Relaxed structures from a DFT study of Co at the coincidence interface of Rh(111) with TiN(001)

They can include metastable forms and reference structures, such as a clean host or a free molecule. Learned potentials proposed many of the starting structures, and made any amorphous part.

A periodic cell (CoN44Rh95Ti44, net moment 3.4 μB), relaxed in r2SCAN with the first 38 atoms held:
184
Lattice="-2.6874 9.3093 0 -10.7495 0 0 0.4083 1.3822 21.9983" pbc="T T T"
N -6.881 10.196 18.382
Ti -6.222 1.343 18.542
N -8.317 1.757 18.542
N -1.761 2.547 18.546
Ti -3.831 2.932 18.534
N -5.904 3.469 18.491
Ti -7.936 3.831 18.547
N -10.029 4.297 18.529
N -3.457 5.067 18.523
Ti -5.543 5.539 18.524
N -7.606 6.022 18.494
N -11.761 6.814 18.474
N -5.158 7.612 18.507
Ti -7.256 8.15 18.543
N -9.307 8.539 18.509
Ti -4.852 9.744 18.547
Ti -10.439 2.173 18.62
Ti -1.404 4.754 18.635
Ti -9.648 6.369 18.592
Ti -3.11 7.27 18.577
Ti -11.348 8.917 18.623
N -2.752 9.334 18.558
Rh -2.211 2.111 20.636
Rh -3.568 4.478 20.612
Rh -7.611 6.613 20.608
Rh -4.902 6.829 20.635
Rh -8.946 8.991 20.632
Rh -7.676 2.021 20.659
Rh -6.253 4.283 20.658
Rh -3.489 9.085 20.696
Rh -4.891 2.052 20.825
Rh -9.053 4.38 20.77
Rh -6.227 9.084 20.819
Rh -2.175 6.724 20.885
Rh -10.283 2.064 21.022
Rh -0.878 4.394 21.004
Rh -10.323 6.718 20.964
Rh -11.631 9.037 21.001
Rh -6.688 4.53 0.901
Rh -8.047 6.852 0.94
Rh -8.048 2.215 0.959
Rh -5.344 2.226 0.961
Rh -2.683 2.232 1.03
Rh -9.366 4.552 1.047
Rh -4.015 4.581 0.958
Rh -5.339 6.899 0.973
Rh -9.404 9.182 0.962
Rh -6.686 9.214 0.991
Rh -10.698 6.891 1.122
Rh -2.656 6.869 1.106
Rh -12.04 9.217 1.146
Rh -4.015 9.199 1.055
Rh -10.697 2.224 1.159
Rh -1.301 4.545 1.154
Rh -5.361 3.771 3.136
Rh -6.699 6.089 3.148
Rh -6.691 1.445 3.18
Rh -4.031 1.441 3.173
Rh -1.33 1.438 3.237
Rh -8.018 3.772 3.192
Rh -2.689 3.77 3.218
Rh -9.354 6.102 3.248
Rh -4.031 6.097 3.197
Rh -8.044 8.418 3.179
Rh -5.377 8.427 3.179
Rh -9.345 1.449 3.284
Rh -10.695 3.778 3.282
Rh -12.052 6.103 3.275
Rh -10.693 8.432 3.277
Rh -2.658 8.419 3.252
Rh -10.713 0.664 5.41
Rh -5.377 0.656 5.405
Rh -2.679 0.653 5.371
Rh -6.708 2.985 5.423
Rh -4.035 2.989 5.365
Rh -1.315 2.993 5.387
Rh -5.379 5.317 5.364
Rh -2.665 5.33 5.391
Rh -6.721 7.646 5.379
Rh -4.01 7.634 5.372
Rh -8.022 0.663 5.489
Rh -9.362 3 5.47
Rh -10.708 5.337 5.468
Rh -8.042 5.319 5.452
Rh -9.376 7.649 5.502
Rh -12.067 7.651 5.472
Rh -2.67 2.215 7.502
Rh -4.013 4.552 7.492
Rh -1.336 4.551 7.546
Co -2.652 6.85 7.527
Rh -5.355 6.873 7.5
Rh -6.715 9.197 7.546
Rh -3.995 9.162 7.514
Rh -10.732 2.214 7.568
Rh -5.371 2.199 7.578
Rh -6.704 4.524 7.61
Rh -12.078 9.199 7.625
Rh -8.009 2.226 7.73
Rh -9.363 4.559 7.719
Rh -10.73 6.893 7.707
Rh -8.042 6.86 7.698
Rh -9.369 9.192 7.779
Rh -3.999 6.081 9.644
Rh -3.968 1.439 9.697
Rh -1.319 1.418 9.741
Rh -5.295 3.761 9.732
Rh -2.668 3.753 9.711
Rh -5.339 8.403 9.685
Rh -2.704 8.365 9.734
Rh -9.46 1.425 9.796
Rh -10.806 3.732 9.758
Rh -6.63 6.055 9.793
Rh -1.405 6.063 9.751
Rh -10.828 8.446 10.036
Rh -7.942 8.365 10.017
Rh -6.65 1.409 10.075
Rh -8.059 3.753 10.085
Rh -9.442 6.102 10.089
Ti -1.733 2.633 12.005
Ti -3.435 5.084 11.971
Ti -5.115 7.581 12.026
Ti -4.132 0.845 12.075
Ti -8.37 1.754 12.116
Ti -5.873 3.424 12.104
Ti -10.075 4.269 12.103
Ti -7.606 5.971 12.122
Ti -11.8 6.841 12.102
Ti -2.746 9.444 12.054
N -6.271 1.33 12.187
N -7.971 3.854 12.205
N -9.677 6.371 12.2
N -7.252 8.087 12.166
Ti -9.332 8.531 12.163
N -11.382 8.916 12.176
N -10.423 2.186 12.315
N -3.805 3 12.305
N -1.381 4.711 12.33
N -5.509 5.528 12.279
N -3.082 7.234 12.287
N -4.785 9.783 12.279
N -6.869 10.197 14.243
Ti -6.269 1.327 14.292
N -8.342 1.739 14.274
Ti -10.425 2.169 14.33
N -1.739 2.585 14.308
Ti -3.797 3.002 14.284
N -5.894 3.43 14.266
Ti -7.979 3.856 14.31
N -10.054 4.282 14.289
Ti -1.383 4.717 14.308
N -3.448 5.119 14.308
Ti -5.517 5.542 14.292
N -7.607 5.971 14.262
Ti -9.69 6.381 14.302
N -11.762 6.82 14.274
Ti -3.09 7.245 14.291
N -5.16 7.659 14.263
Ti -7.235 8.085 14.285
N -9.32 8.51 14.26
Ti -11.407 8.926 14.312
N -2.717 9.356 14.282
Ti -4.777 9.769 14.284
N -6.267 1.326 16.413
Ti -8.346 1.736 16.411
Ti -1.739 2.581 16.443
N -3.817 3.004 16.435
Ti -5.898 3.45 16.384
N -7.974 3.861 16.432
Ti -10.05 4.277 16.438
Ti -3.442 5.107 16.443
N -5.526 5.545 16.433
Ti -7.612 6.003 16.389
N -9.682 6.401 16.434
Ti -11.76 6.819 16.431
Ti -5.157 7.637 16.399
N -7.239 8.09 16.414
Ti -9.32 8.527 16.377
N -11.396 8.939 16.45
Ti -2.721 9.354 16.432
N -4.793 9.767 16.437
Ti -6.866 10.187 16.359
N -10.416 2.16 16.48
N -1.374 4.691 16.478
N -3.086 7.23 16.456

A periodic cell (CoN44Rh95Ti44, net moment 3.4 μB), relaxed in r2SCAN with the first 38 atoms held:
184
Lattice="-2.6874 9.3093 0 -10.7495 0 0 0.4083 1.3822 21.9983" pbc="T T T"
N -6.881 10.196 18.382
Ti -6.222 1.343 18.542
N -8.317 1.757 18.542
N -1.761 2.547 18.546
Ti -3.831 2.932 18.534
N -5.904 3.469 18.491
Ti -7.936 3.831 18.547
N -10.029 4.297 18.529
N -3.457 5.067 18.523
Ti -5.543 5.539 18.524
N -7.606 6.022 18.494
N -11.761 6.814 18.474
N -5.158 7.612 18.507
Ti -7.256 8.15 18.543
N -9.307 8.539 18.509
Ti -4.852 9.744 18.547
Ti -10.439 2.173 18.62
Ti -1.404 4.754 18.635
Ti -9.648 6.369 18.592
Ti -3.11 7.27 18.577
Ti -11.348 8.917 18.623
N -2.752 9.334 18.558
Rh -2.211 2.111 20.636
Rh -3.568 4.478 20.612
Rh -7.611 6.613 20.608
Rh -4.902 6.829 20.635
Rh -8.946 8.991 20.632
Rh -7.676 2.021 20.659
Rh -6.253 4.283 20.658
Rh -3.489 9.085 20.696
Rh -4.891 2.052 20.825
Rh -9.053 4.38 20.77
Rh -6.227 9.084 20.819
Rh -2.175 6.724 20.885
Rh -10.283 2.064 21.022
Rh -0.878 4.394 21.004
Rh -10.323 6.718 20.964
Rh -11.631 9.037 21.001
Rh -6.688 4.529 0.9
Rh -8.049 6.854 0.947
Rh -8.048 2.214 0.96
Rh -5.343 2.226 0.961
Rh -2.684 2.23 1.024
Rh -9.365 4.551 1.045
Rh -4.015 4.579 0.958
Rh -5.338 6.899 0.979
Rh -9.402 9.184 0.957
Rh -6.689 9.216 0.989
Rh -10.699 6.894 1.121
Rh -2.655 6.87 1.102
Rh -12.038 9.217 1.146
Rh -4.014 9.203 1.061
Rh -10.697 2.225 1.159
Rh -1.302 4.544 1.155
Rh -5.36 3.771 3.137
Rh -6.702 6.087 3.147
Rh -6.691 1.445 3.179
Rh -4.027 1.443 3.173
Rh -1.331 1.441 3.236
Rh -8.019 3.774 3.194
Rh -2.687 3.771 3.218
Rh -9.35 6.102 3.242
Rh -4.037 6.101 3.187
Rh -8.042 8.42 3.183
Rh -5.374 8.423 3.189
Rh -2.657 8.421 3.25
Rh -9.346 1.453 3.284
Rh -10.695 3.78 3.283
Rh -12.049 6.097 3.274
Rh -10.693 8.431 3.278
Rh -10.714 0.67 5.41
Rh -5.375 0.661 5.404
Rh -2.679 0.656 5.369
Rh -6.711 2.987 5.424
Rh -4.034 2.989 5.367
Rh -1.315 3.006 5.4
Rh -8.043 5.319 5.45
Rh -5.376 5.318 5.361
Rh -2.656 5.312 5.379
Rh -6.723 7.642 5.383
Rh -4.007 7.636 5.371
Rh -12.046 7.657 5.446
Rh -8.022 0.667 5.491
Rh -9.364 3.006 5.471
Rh -10.719 5.331 5.491
Rh -9.374 7.646 5.498
Rh -2.663 2.217 7.501
Rh -4.002 4.544 7.492
Co -1.32 4.527 7.533
Rh -2.647 6.833 7.528
Rh -5.361 6.878 7.505
Rh -6.721 9.194 7.549
Rh -4.009 9.188 7.52
Rh -10.742 2.236 7.567
Rh -5.369 2.201 7.578
Rh -6.705 4.53 7.61
Rh -12.072 9.198 7.627
Rh -8.012 2.224 7.734
Rh -9.372 4.562 7.715
Rh -10.727 6.888 7.704
Rh -8.044 6.865 7.69
Rh -9.368 9.192 7.778
Rh -3.968 1.448 9.703
Rh -1.322 1.429 9.739
Rh -10.814 3.749 9.74
Rh -5.293 3.76 9.735
Rh -2.648 3.761 9.667
Rh -1.388 6.027 9.739
Rh -4.021 6.073 9.689
Rh -5.344 8.407 9.684
Rh -9.458 1.426 9.792
Rh -6.637 6.06 9.784
Rh -2.709 8.391 9.766
Rh -7.95 8.37 10.017
Rh -10.821 8.457 10.036
Rh -6.648 1.416 10.072
Rh -8.056 3.751 10.086
Rh -9.451 6.104 10.091
Ti -1.737 2.63 12.018
Ti -3.442 5.077 11.975
Ti -5.113 7.58 12.013
Ti -4.133 0.841 12.078
Ti -8.371 1.755 12.117
Ti -5.876 3.423 12.103
Ti -10.076 4.264 12.101
Ti -7.602 5.969 12.118
Ti -11.81 6.849 12.078
Ti -2.746 9.447 12.073
N -6.272 1.328 12.187
N -7.973 3.854 12.206
N -9.677 6.371 12.198
N -7.25 8.083 12.167
Ti -9.332 8.529 12.166
N -11.382 8.917 12.175
N -10.424 2.19 12.312
N -3.804 3.002 12.3
N -1.385 4.706 12.321
N -5.514 5.525 12.291
N -3.081 7.23 12.293
N -4.786 9.778 12.283
N -6.87 10.197 14.243
Ti -6.27 1.328 14.291
N -8.343 1.738 14.274
Ti -10.426 2.17 14.332
N -1.74 2.584 14.307
Ti -3.8 3 14.286
N -5.895 3.429 14.267
Ti -7.98 3.857 14.311
N -10.055 4.283 14.286
Ti -1.383 4.722 14.302
N -3.449 5.118 14.308
Ti -5.517 5.543 14.293
N -7.608 5.97 14.264
Ti -9.693 6.379 14.297
N -11.762 6.82 14.272
Ti -3.091 7.243 14.292
N -5.16 7.657 14.266
Ti -7.235 8.083 14.286
N -9.321 8.509 14.26
Ti -11.406 8.92 14.312
N -2.717 9.357 14.283
Ti -4.78 9.767 14.287
N -6.268 1.326 16.414
Ti -8.346 1.736 16.41
Ti -1.74 2.582 16.441
N -3.817 3.004 16.434
Ti -5.899 3.449 16.385
N -7.975 3.861 16.432
Ti -10.051 4.277 16.436
Ti -3.441 5.106 16.443
N -5.527 5.545 16.435
Ti -7.613 6.002 16.391
N -9.683 6.401 16.432
Ti -11.761 6.817 16.433
Ti -5.158 7.636 16.403
N -7.24 8.089 16.415
Ti -9.321 8.527 16.376
N -11.397 8.938 16.45
Ti -2.721 9.354 16.431
N -4.794 9.766 16.438
Ti -6.867 10.187 16.359
N -10.416 2.16 16.48
N -1.374 4.691 16.476
N -3.085 7.23 16.456

A periodic cell (CoN44Rh95Ti44, net moment 3.4 μB), relaxed in r2SCAN with the first 38 atoms held:
184
Lattice="-2.6874 9.3093 0 -10.7495 0 0 0.4083 1.3822 21.9983" pbc="T T T"
N -6.881 10.196 18.382
Ti -6.222 1.343 18.542
N -8.317 1.757 18.542
N -1.761 2.547 18.546
Ti -3.831 2.932 18.534
N -5.904 3.469 18.491
Ti -7.936 3.831 18.547
N -10.029 4.297 18.529
N -3.457 5.067 18.523
Ti -5.543 5.539 18.524
N -7.606 6.022 18.494
N -11.761 6.814 18.474
N -5.158 7.612 18.507
Ti -7.256 8.15 18.543
N -9.307 8.539 18.509
Ti -4.852 9.744 18.547
Ti -10.439 2.173 18.62
Ti -1.404 4.754 18.635
Ti -9.648 6.369 18.592
Ti -3.11 7.27 18.577
Ti -11.348 8.917 18.623
N -2.752 9.334 18.558
Rh -2.211 2.111 20.636
Rh -3.568 4.478 20.612
Rh -7.611 6.613 20.608
Rh -4.902 6.829 20.635
Rh -8.946 8.991 20.632
Rh -7.676 2.021 20.659
Rh -6.253 4.283 20.658
Rh -3.489 9.085 20.696
Rh -4.891 2.052 20.825
Rh -9.053 4.38 20.77
Rh -6.227 9.084 20.819
Rh -2.175 6.724 20.885
Rh -10.283 2.064 21.022
Rh -0.878 4.394 21.004
Rh -10.323 6.718 20.964
Rh -11.631 9.037 21.001
Rh -6.688 4.532 0.906
Rh -8.045 6.857 0.942
Rh -8.046 2.215 0.957
Rh -5.342 2.226 0.96
Rh -2.682 2.23 1.025
Rh -9.365 4.554 1.044
Rh -4.012 4.581 0.964
Rh -5.339 6.901 0.975
Rh -9.401 9.185 0.957
Rh -6.687 9.218 0.989
Rh -10.696 6.895 1.121
Rh -2.655 6.874 1.106
Rh -12.036 9.22 1.145
Rh -4.014 9.201 1.056
Rh -10.696 2.225 1.159
Rh -1.299 4.546 1.152
Rh -5.361 3.771 3.135
Rh -6.698 6.092 3.15
Rh -6.691 1.448 3.18
Rh -4.025 1.445 3.175
Rh -1.326 1.444 3.236
Rh -8.012 3.776 3.183
Rh -2.69 3.774 3.213
Rh -9.35 6.103 3.245
Rh -4.031 6.1 3.196
Rh -8.041 8.422 3.181
Rh -5.369 8.427 3.188
Rh -2.656 8.424 3.246
Rh -9.346 1.456 3.287
Rh -10.69 3.775 3.282
Rh -12.047 6.101 3.271
Rh -10.693 8.437 3.278
Rh -10.706 0.688 5.426
Rh -5.376 0.666 5.406
Rh -2.674 0.66 5.37
Rh -6.709 2.991 5.421
Rh -4.029 2.992 5.367
Rh -1.3 2.991 5.397
Rh -8.039 5.32 5.445
Rh -5.376 5.317 5.364
Rh -2.656 5.317 5.375
Rh -4.006 7.642 5.369
Rh -12.046 7.665 5.446
Rh -6.72 7.651 5.381
Rh -8.021 0.675 5.491
Rh -9.366 3.003 5.487
Rh -10.7 5.334 5.463
Rh -9.373 7.652 5.5
Rh -2.652 2.21 7.501
Rh -1.311 4.524 7.539
Rh -4.01 4.555 7.496
Rh -5.369 6.881 7.507
Rh -2.665 6.867 7.53
Rh -6.718 9.202 7.548
Rh -3.999 9.196 7.516
Co -10.732 2.218 7.557
Rh -5.369 2.211 7.579
Rh -6.706 4.537 7.605
Rh -12.079 9.224 7.626
Rh -8.022 2.23 7.73
Rh -9.371 4.553 7.707
Rh -10.718 6.888 7.707
Rh -8.042 6.867 7.692
Rh -9.371 9.192 7.782
Rh -3.966 1.448 9.706
Rh -1.31 1.44 9.691
Rh -10.798 3.717 9.727
Rh -5.296 3.767 9.732
Rh -2.663 3.753 9.706
Rh -4.027 6.084 9.689
Rh -5.344 8.417 9.689
Rh -9.473 1.449 9.774
Rh -6.644 6.066 9.783
Rh -1.4 6.057 9.763
Rh -2.713 8.405 9.764
Rh -7.948 8.378 10.014
Rh -10.824 8.459 10.03
Rh -6.647 1.415 10.075
Rh -8.067 3.756 10.084
Rh -9.447 6.116 10.093
Ti -1.741 2.622 12.006
Ti -3.437 5.082 11.967
Ti -5.115 7.577 12.011
Ti -4.133 0.839 12.08
Ti -8.371 1.747 12.113
Ti -5.873 3.42 12.099
Ti -10.082 4.267 12.092
Ti -7.603 5.967 12.121
Ti -11.804 6.847 12.09
Ti -2.753 9.437 12.094
N -6.273 1.328 12.188
N -7.973 3.853 12.203
N -9.679 6.37 12.199
N -7.251 8.081 12.168
Ti -9.333 8.529 12.166
N -11.384 8.919 12.176
N -10.425 2.177 12.298
N -3.809 2.999 12.306
N -1.379 4.699 12.326
N -5.513 5.522 12.291
N -3.084 7.228 12.3
N -4.787 9.779 12.286
N -6.871 10.195 14.244
Ti -6.271 1.328 14.292
N -8.344 1.738 14.271
Ti -10.426 2.172 14.328
N -1.74 2.582 14.308
Ti -3.798 3 14.285
N -5.896 3.428 14.268
Ti -7.982 3.854 14.307
N -10.055 4.279 14.284
Ti -1.384 4.716 14.304
N -3.448 5.116 14.31
Ti -5.519 5.541 14.294
N -7.609 5.968 14.263
Ti -9.691 6.375 14.299
N -11.763 6.818 14.275
Ti -3.092 7.239 14.294
N -5.162 7.656 14.268
Ti -7.236 8.082 14.286
N -9.321 8.508 14.26
Ti -11.405 8.922 14.314
N -2.718 9.354 14.285
Ti -4.783 9.764 14.291
N -6.268 1.325 16.414
Ti -8.346 1.735 16.408
Ti -1.739 2.58 16.442
N -3.818 3.003 16.435
Ti -5.899 3.448 16.386
N -7.975 3.86 16.431
Ti -10.051 4.275 16.437
Ti -3.442 5.105 16.445
N -5.527 5.544 16.435
Ti -7.613 6.002 16.39
N -9.684 6.4 16.433
Ti -11.76 6.817 16.433
Ti -5.159 7.635 16.405
N -7.24 8.088 16.415
Ti -9.322 8.526 16.376
Ti -2.721 9.354 16.428
N -4.794 9.766 16.44
Ti -6.868 10.187 16.359
N -10.417 2.159 16.478
N -1.374 4.69 16.477
N -3.086 7.229 16.457
N -11.396 8.938 16.451

A periodic cell (CoN44Rh95Ti44, net moment 3.4 μB), relaxed in r2SCAN with the first 38 atoms held:
184
Lattice="-2.6874 9.3093 0 -10.7495 0 0 0.4083 1.3822 21.9983" pbc="T T T"
N -6.881 10.196 18.382
Ti -6.222 1.343 18.542
N -8.317 1.757 18.542
N -1.761 2.547 18.546
Ti -3.831 2.932 18.534
N -5.904 3.469 18.491
Ti -7.936 3.831 18.547
N -10.029 4.297 18.529
N -3.457 5.067 18.523
Ti -5.543 5.539 18.524
N -7.606 6.022 18.494
N -11.761 6.814 18.474
N -5.158 7.612 18.507
Ti -7.256 8.15 18.543
N -9.307 8.539 18.509
Ti -4.852 9.744 18.547
Ti -10.439 2.173 18.62
Ti -1.404 4.754 18.635
Ti -9.648 6.369 18.592
Ti -3.11 7.27 18.577
Ti -11.348 8.917 18.623
N -2.752 9.334 18.558
Rh -2.211 2.111 20.636
Rh -3.568 4.478 20.612
Rh -7.611 6.613 20.608
Rh -4.902 6.829 20.635
Rh -8.946 8.991 20.632
Rh -7.676 2.021 20.659
Rh -6.253 4.283 20.658
Rh -3.489 9.085 20.696
Rh -4.891 2.052 20.825
Rh -9.053 4.38 20.77
Rh -6.227 9.084 20.819
Rh -2.175 6.724 20.885
Rh -10.283 2.064 21.022
Rh -0.878 4.394 21.004
Rh -10.323 6.718 20.964
Rh -11.631 9.037 21.001
Rh -6.688 4.53 0.9
Rh -8.047 6.854 0.94
Rh -8.048 2.213 0.957
Rh -5.345 2.226 0.959
Rh -2.686 2.228 1.026
Rh -9.365 4.553 1.048
Rh -4.016 4.581 0.958
Rh -5.341 6.9 0.976
Rh -9.402 9.182 0.957
Rh -6.689 9.214 0.988
Rh -10.699 6.893 1.12
Rh -2.657 6.868 1.103
Rh -12.038 9.215 1.145
Rh -4.015 9.196 1.055
Rh -10.695 2.221 1.158
Rh -1.303 4.543 1.152
Rh -5.363 3.768 3.136
Rh -6.703 6.087 3.149
Rh -6.692 1.442 3.176
Rh -4.028 1.443 3.167
Rh -1.332 1.44 3.232
Rh -8.018 3.768 3.191
Rh -2.689 3.771 3.217
Rh -9.352 6.096 3.239
Rh -4.034 6.097 3.196
Rh -8.045 8.419 3.181
Rh -5.375 8.424 3.189
Rh -2.657 8.422 3.25
Rh -9.348 1.451 3.278
Rh -10.697 3.774 3.277
Rh -12.048 6.102 3.271
Rh -10.692 8.431 3.276
Rh -10.711 0.668 5.409
Rh -5.386 0.659 5.404
Rh -2.687 0.656 5.37
Rh -6.714 2.98 5.425
Rh -4.04 2.987 5.365
Rh -1.315 2.987 5.386
Rh -8.045 5.32 5.45
Rh -5.385 5.317 5.365
Rh -2.66 5.315 5.372
Rh -4.013 7.639 5.369
Rh -6.732 7.651 5.385
Rh -8.015 0.664 5.488
Rh -9.362 3.002 5.466
Rh -10.702 5.336 5.465
Rh -12.042 7.661 5.45
Rh -9.375 7.659 5.503
Rh -2.677 2.214 7.503
Rh -1.329 4.533 7.541
Rh -4.022 4.554 7.496
Rh -2.668 6.85 7.53
Rh -5.376 6.885 7.507
Rh -6.745 9.206 7.548
Rh -4.011 9.182 7.519
Rh -10.729 2.216 7.563
Rh -5.389 2.193 7.58
Rh -6.708 4.522 7.608
Rh -12.061 9.2 7.623
Rh -8.007 2.202 7.728
Rh -9.364 4.569 7.714
Rh -10.707 6.914 7.716
Rh -8.053 6.879 7.688
Co -9.37 9.185 7.792
Rh -3.985 1.442 9.695
Rh -1.326 1.423 9.74
Rh -5.304 3.766 9.731
Rh -2.675 3.751 9.712
Rh -4.034 6.081 9.692
Rh -5.355 8.412 9.687
Rh -9.454 1.423 9.786
Rh -10.809 3.734 9.752
Rh -6.648 6.063 9.778
Rh -1.403 6.05 9.766
Rh -2.717 8.393 9.767
Rh -6.662 1.425 10.049
Rh -10.833 8.431 10.009
Rh -7.949 8.365 9.988
Rh -8.065 3.754 10.086
Rh -9.448 6.109 10.089
Ti -1.732 2.632 12.008
Ti -3.435 5.085 11.97
Ti -5.111 7.581 12.014
Ti -4.131 0.835 12.08
Ti -8.368 1.75 12.114
Ti -5.871 3.417 12.095
Ti -10.073 4.268 12.1
Ti -7.6 5.975 12.123
Ti -11.801 6.852 12.086
Ti -2.742 9.446 12.079
N -6.27 1.321 12.184
N -7.97 3.854 12.205
N -9.676 6.371 12.199
N -7.249 8.085 12.175
Ti -9.333 8.534 12.153
N -11.38 8.925 12.186
N -10.422 2.185 12.318
N -3.805 3 12.303
N -1.38 4.706 12.332
N -5.51 5.524 12.292
N -3.081 7.232 12.301
N -4.784 9.779 12.283
N -6.869 10.197 14.244
Ti -6.267 1.326 14.292
N -8.34 1.739 14.275
Ti -10.424 2.173 14.332
N -1.739 2.585 14.31
Ti -3.797 3.001 14.284
N -5.893 3.428 14.267
Ti -7.977 3.856 14.309
N -10.053 4.283 14.288
Ti -1.381 4.721 14.305
N -3.446 5.118 14.312
Ti -5.517 5.542 14.292
N -7.606 5.97 14.264
Ti -9.69 6.381 14.299
N -11.76 6.821 14.275
Ti -3.089 7.244 14.293
N -5.159 7.658 14.269
Ti -7.236 8.084 14.287
N -9.319 8.51 14.257
Ti -11.403 8.925 14.315
N -2.716 9.357 14.287
Ti -4.779 9.768 14.288
N -6.267 1.326 16.415
Ti -8.344 1.736 16.411
Ti -1.739 2.582 16.443
N -3.817 3.004 16.435
Ti -5.897 3.449 16.386
N -7.974 3.861 16.431
Ti -10.049 4.276 16.439
Ti -3.442 5.106 16.445
N -5.525 5.544 16.435
Ti -7.612 6.003 16.39
N -9.682 6.401 16.433
Ti -11.758 6.819 16.434
Ti -5.158 7.637 16.404
N -7.239 8.089 16.416
Ti -9.32 8.527 16.378
Ti -2.72 9.355 16.432
N -4.793 9.767 16.439
Ti -6.867 10.187 16.359
N -10.415 2.16 16.481
N -1.373 4.691 16.478
N -3.085 7.23 16.457
N -11.395 8.939 16.452

A periodic cell (CoN44Rh95Ti44, net moment 2.6 μB), relaxed in r2SCAN with the first 38 atoms held:
184
Lattice="-2.6874 9.3093 0 -10.7495 0 0 0.4083 1.3822 21.9983" pbc="T T T"
N -6.881 10.196 18.382
Ti -6.222 1.343 18.542
N -8.317 1.757 18.542
N -1.761 2.547 18.546
Ti -3.831 2.932 18.534
N -5.904 3.469 18.491
Ti -7.936 3.831 18.547
N -10.029 4.297 18.529
N -3.457 5.067 18.523
Ti -5.543 5.539 18.524
N -7.606 6.022 18.494
N -11.761 6.814 18.474
N -5.158 7.612 18.507
Ti -7.256 8.15 18.543
N -9.307 8.539 18.509
Ti -4.852 9.744 18.547
Ti -10.439 2.173 18.62
Ti -1.404 4.754 18.635
Ti -9.648 6.369 18.592
Ti -3.11 7.27 18.577
Ti -11.348 8.917 18.623
N -2.752 9.334 18.558
Rh -2.211 2.111 20.636
Rh -3.568 4.478 20.612
Rh -7.611 6.613 20.608
Rh -4.902 6.829 20.635
Rh -8.946 8.991 20.632
Rh -7.676 2.021 20.659
Rh -6.253 4.283 20.658
Rh -3.489 9.085 20.696
Rh -4.891 2.052 20.825
Rh -9.053 4.38 20.77
Rh -6.227 9.084 20.819
Rh -2.175 6.724 20.885
Rh -10.283 2.064 21.022
Rh -0.878 4.394 21.004
Rh -10.323 6.718 20.964
Rh -11.631 9.037 21.001
Rh -6.686 4.533 0.901
Rh -8.044 6.859 0.941
Rh -8.045 2.217 0.966
Rh -5.341 2.231 0.964
Rh -2.682 2.233 1.026
Rh -9.362 4.555 1.045
Rh -4.013 4.583 0.959
Rh -5.337 6.905 0.975
Rh -9.399 9.188 0.957
Rh -6.686 9.22 0.99
Rh -10.694 6.896 1.12
Rh -2.654 6.872 1.102
Rh -12.035 9.22 1.145
Rh -4.013 9.202 1.058
Rh -10.696 2.226 1.159
Rh -1.299 4.547 1.152
Rh -5.359 3.778 3.14
Rh -6.698 6.094 3.147
Rh -6.685 1.448 3.182
Rh -4.026 1.447 3.174
Rh -1.329 1.445 3.235
Rh -8.013 3.778 3.194
Rh -2.685 3.775 3.218
Rh -9.348 6.107 3.244
Rh -4.028 6.104 3.193
Rh -8.038 8.423 3.185
Rh -5.37 8.428 3.193
Rh -2.654 8.427 3.248
Rh -9.338 1.455 3.285
Rh -10.688 3.782 3.278
Rh -12.044 6.106 3.269
Rh -10.688 8.436 3.276
Rh -10.706 0.677 5.403
Rh -5.37 0.667 5.41
Rh -2.678 0.661 5.372
Rh -6.703 2.99 5.43
Rh -4.031 2.992 5.369
Rh -1.309 2.999 5.384
Rh -8.032 5.327 5.449
Rh -5.375 5.316 5.35
Rh -2.659 5.323 5.37
Rh -4.007 7.645 5.369
Rh -12.041 7.668 5.445
Rh -6.718 7.655 5.392
Rh -8.012 0.673 5.49
Rh -9.352 3.009 5.468
Rh -10.696 5.343 5.463
Rh -9.364 7.657 5.502
Rh -2.664 2.223 7.503
Rh -1.32 4.549 7.54
Rh -4.015 4.565 7.497
Rh -5.361 6.894 7.515
Rh -2.661 6.867 7.528
Rh -4.011 9.189 7.532
Rh -10.725 2.227 7.558
Rh -5.363 2.213 7.584
Rh -6.7 4.543 7.614
Rh -12.069 9.212 7.627
Rh -6.702 9.199 7.59
Rh -8.004 2.229 7.737
Rh -9.355 4.57 7.715
Rh -10.714 6.905 7.713
Rh -8.036 6.871 7.703
Rh -9.364 9.197 7.787
Co -5.323 8.448 9.599
Rh -1.327 1.448 9.725
Rh -3.954 1.457 9.705
Rh -5.289 3.779 9.739
Rh -2.665 3.769 9.714
Rh -4.029 6.114 9.686
Rh -9.462 1.445 9.794
Rh -10.804 3.748 9.759
Rh -6.612 6.09 9.781
Rh -1.401 6.072 9.765
Rh -2.753 8.401 9.768
Rh -10.845 8.461 10.041
Rh -6.635 1.41 10.076
Rh -8.044 3.774 10.086
Rh -9.432 6.135 10.096
Rh -7.851 8.384 10.057
Ti -1.74 2.634 12.011
Ti -3.44 5.08 11.966
Ti -4.141 0.851 12.087
Ti -8.372 1.754 12.113
Ti -5.875 3.428 12.109
Ti -10.079 4.271 12.094
Ti -7.606 5.961 12.129
Ti -11.81 6.844 12.103
Ti -5.119 7.566 12.11
Ti -2.758 9.439 12.059
N -6.277 1.33 12.188
N -7.977 3.855 12.205
N -9.68 6.371 12.199
N -7.249 8.085 12.161
Ti -9.331 8.524 12.159
N -11.386 8.916 12.174
N -10.429 2.181 12.314
N -3.81 2.998 12.308
N -1.386 4.703 12.335
N -5.515 5.52 12.287
N -3.086 7.224 12.293
N -4.801 9.76 12.262
N -6.871 10.196 14.244
Ti -6.273 1.326 14.29
N -8.345 1.737 14.272
Ti -10.427 2.169 14.327
N -1.742 2.58 14.306
Ti -3.8 3 14.289
N -5.897 3.426 14.27
Ti -7.984 3.852 14.313
N -10.057 4.28 14.288
Ti -1.383 4.714 14.308
N -3.45 5.116 14.314
Ti -5.519 5.537 14.302
N -7.61 5.968 14.264
Ti -9.694 6.379 14.3
N -11.762 6.818 14.277
Ti -3.088 7.238 14.3
N -5.162 7.652 14.259
Ti -7.242 8.085 14.284
N -9.323 8.509 14.257
Ti -11.409 8.927 14.311
N -2.72 9.354 14.283
Ti -4.78 9.769 14.287
N -6.269 1.325 16.413
Ti -8.348 1.734 16.411
Ti -1.739 2.577 16.442
N -3.818 3.003 16.436
Ti -5.9 3.448 16.386
N -7.976 3.86 16.433
Ti -10.051 4.277 16.44
Ti -3.442 5.103 16.447
N -5.527 5.541 16.437
Ti -7.615 6.001 16.389
N -9.684 6.4 16.433
Ti -11.762 6.819 16.432
Ti -5.159 7.636 16.388
N -7.242 8.089 16.413
Ti -9.321 8.525 16.377
N -11.397 8.938 16.448
Ti -2.722 9.354 16.432
N -4.794 9.767 16.437
Ti -6.868 10.187 16.359
N -10.417 2.158 16.48
N -1.375 4.69 16.479
N -3.085 7.229 16.458
